{"compound": "hexagonal Ta2Co3Si", "space_group": "P63/mmc", "method": "r²SCAN", "crystal density [g cm⁻³]": 12.55, "ΔE vs. competing phases [meV per atom]": 14, "crystal binding energy relative to isolated atoms [eV atom⁻¹]": 6.19, "density of states at the Fermi level [per eV per atom]": 0.91}
{"compound": "BaCaZr2O6", "space_group": "I4mm", "method": "r²SCAN", "crystal density [g cm⁻³]": 5.19, "ΔE vs. competing phases [meV per atom]": 77, "crystal binding energy relative to isolated atoms [eV atom⁻¹]": 6.77}
{"compound": "monoclinic La3Pd7Ge4", "space_group": "C2/m", "method": "r²SCAN", "crystal density [g cm⁻³]": 8.97, "ΔE vs. competing phases [meV per atom]": 34, "crystal binding energy relative to isolated atoms [eV atom⁻¹]": 4.85, "density of states at the Fermi level [per eV per atom]": 0.48}
{"compound": "V2AlN", "space_group": "P63/mmc", "system": "no spin", "method": "r2SCAN+rVV10", "crystal density [g cm⁻³]": 5.18, "crystal binding energy relative to isolated atoms [eV atom⁻¹]": 5.52, "density of states at the Fermi level [per eV per atom]": 0.565}